Crystal	Space group	Theory	Remark	Result
In3GaSb4	Fmm2	SevenNet-l3i5+D3(BJ) (machine-learned potential)	-	volume 33 Å³ per atom
Zn2TaN3	C2/m	vdW-DF-C09	doubtful: it includes the strain energy of another functional's geometry	formation energy -0.8 eV per atom